Calculated properties

Pb4SnSTe4 (Cm), (010) facet, 9.1 Å film
functional: PET-OMAD-S (machine-learned potential)
surface energy γ: 0.29 J m⁻²

iron monoboride (Cmcm), (100) facet, 5.7 Å film
functional: r²SCAN
remark: doubtful: it includes the strain energy of another functional's geometry
surface energy γ: 3.13 J m⁻²